r2SCAN molecular dynamics predicts that the recoil ejection of HfCl2 from the surface of rearranged form of bare monoclinic HfO2(001), then modified (added HCl: 5.7 per nm²) (outward-normal kick to the whole HfCl2 group incl. shared ligands, 5 Hf-O and 1 Cl-Hf bonds to the surface, Hf 2.20 Å below the highest atom, 1.06 nm² cell, 0 K, one trajectory, 10.75 eV recoil, departing fragment = kicked atoms plus ligands that stayed on them, minus any that broke away) (remark: may be off, as the trajectory didn't conserve energy well) has a maximum force holding the departing fragment back of 4.92 eV/Å and a fragment rise at F_max of 0.46 Å.